rev-vdW-DF2 gives RuCp2 adsorbed on Al-terminated RuAl(100) a ΔZPE of adsorption of 0.01 eV, a total net Bader charge summed over the adsorbate atoms of -0.08 e, a ΔΦ upon adsorption (1 adsorbate per 1.61 nm²) of -0.31 eV and an upper end of the adsorbate's harmonic vibrational spectrum of 3156 cm^-1.

HSE06 ΔSCF on r²SCAN+rVV10 geometries gives a C atom (bonded to 2 H, O and C) of gaseous ethanol (EtOH) (in the isolated-molecule limit) an EB(C 1s) (E_vac = 0, calibrated to one experimental line) of 292.38 eV and a XPS chemical shift of C 1s vs. C bonded to 4 H in CH4(g) of 1.54 eV.

HSE06-D3(BJ)//r²SCAN+rVV10 with a ωB97M-V cluster correction predicts that the etch step H(g) → H (on the site's own Si), with the surface's Ge-Si parted (the first reaction of H• near the Si-Si back bond of (*Ge)(*Si)(*SiH)SiH; Ge in place of one of the site's Si neighbours) on Si(100)-(2×1) passivated with one H per dimer atom (two per dimer) (periodic surface cell, 1.18 nm² in area) (remark: not checked against measurements) has an energy of reaction, separated reactants to product of -1.14 eV.

PBEsol predicts that a free-standing (111) nanofilm (thickness 3.02 nm) of CoAl (#221) (37 atomic planes, both outermost planes Al, [10-1] transport at 300 K) (remark: not checked against measurements) has a ballistic Landauer conductance per width of 16.3 G₀/nm, a Sharvin conductance per unit area of 0.419 ×10¹⁵ S/m², a bulk-normalized ballistic conductance per area of 0.962 and a conductivity normalised by its bulk value at the same constant τ of 0.709.

transition-state theory on optB88-vdW//r²SCAN+rVV10 gives (ethylcyclopentadienyl)(pyrrolyl)ruthenium adsorbed on a full inhibitor layer of acetylacetone (enol) (bound by Hacac + NH2* → C5H7O2* + NH3; 3.4 per nm²) on amorphous Si3N4 with 4.3 NH2 and 4.3 NH per nm² (1.16 nm² cell) (remark: not checked against measurements; one patch of a glass that a learned potential made; the slab has a lower form; with estimated vibrations) a molecular desorption activation energy from the local Arrhenius slope at 250 °C of 0.78 eV, a lg(k_des/s⁻¹), molecular desorption, T = 150 °C of 8.6, a lg(k_des/s⁻¹), molecular desorption, T = 250 °C of 10.4 and a lg(k_des/s⁻¹), molecular desorption, T = 350 °C of 11.6.

r2SCAN predicts that Zr5GeSb3 (#193) (r2SCAN-relaxed structure) has a ρλ along the a axis at constant λ of 31.5 ×10⁻¹⁶ Ω m², a resistivity–mean free path product for transport along c, constant-λ approximation of 18.0 ×10⁻¹⁶ Ω m² and a resistivity-mean free path product ρλ in the constant-λ approximation (from the orientationally averaged conductivity) of 25.2 ×10⁻¹⁶ Ω m².

PBEsol ΔSCF on r²SCAN+rVV10 geometries gives a surface Ti atom (bonded to 8 Si, and to 2 C of the adsorbate; level with the adsorbate-free surface's top heavy atom) beside intact adsorbed thiophene on bare C54-TiSi2(001) (coverage 0.64 per nm²) (remark: its lab check passed, but had no case like this; the thin slab distorts; the surface is metastable, as it has a lower form; its calibration, in a metal, may not carry over) a Ti 2p3/2 core-level binding energy (CLBE, Fermi-level reference, aligned to one measured peak) of 453.78 eV.

ωB97M-V//ωB97X-D3(BJ) predicts that the gas-phase ligand exchange Ru(C2H5)Cp(CO)2 + BH3 → RuHCp(CO)2 + BH2CH2CH3 (remark: not checked against measurements; part of the path wasn't followed, so the barrier may be higher) has an enthalpy of activation at 298 K (singlet pathway, from separated reactants) of 71.0 kJ mol⁻¹.

r²SCAN+rVV10 predicts that the removal of one surface atom as H2O(g) on rearranged form of bare monoclinic HfO2(001), after adsorbing 17.1 HF per nm² (1.05 nm² cell) (remark: not checked against measurements; a rebuilt layer, which a real surface needn't reach; an upper bound) has an E_removal (easiest site found, any ligands from the surface) of 0.82 eV.

ωB97M-V//ωB97X-D3(BJ) gives the entrance-channel complex of the gas-phase RhCl(CO)2 + H2O → RhH(OH)Cl(CO)2 oxidative addition (S = 0) (remark: not checked against measurements) an enthalpy relative to the separated reactants at 298 K of -107.6 kJ mol⁻¹.

LAK on r²SCAN geometries predicts that a Zn atom (bonded to 3 O; to 4 O without the defect; 1.91 Å from the defect) at an O vacancy holding one H (charge +1; as H on metal; the missing O was bonded to 1 In and 3 Zn; nearest metals Zn at 1.9 Å, Zn at 2.3 Å, In at 2.6 Å, Zn at 2.9 Å and Ga at 3.2 Å) in a-InGaZnO4 cooled at a rate of 270 × 10¹² K/s (remark: such values missed their lab check; a learned potential made the glass; includes a lasting rearrangement of the glass) has a ⁶⁷Zn quadrupolar coupling constant C_Q of 51.2 MHz.

rev-vdW-DF2 gives MoO2Br2* → MoO2Br* + Br* on Mo(110) with 3.6 × 10¹⁴ Br atoms/cm² present beforehand (slab area 1.12 × 10⁻¹⁴ cm² per cell) (remark: the saddle has no imaginary mode on a rigid slab; the layer rearranges into a higher form than its reference, and a lower one may exist) a r(Mo···Br) of the scissile bond in the transition structure of 3.86 angstrom, a net QTAIM charge on the adsorbate in the transition state of -1.87 e and an E_ZPE(TS) − E_ZPE(IS) of -0.01 eV.